Calculated properties

(100) Ru2ScKO6 surface (Imm2, #44), slab thickness = 5.6 Å / hybrid DFT (HSE06) / calculated band gap: 1.5 eV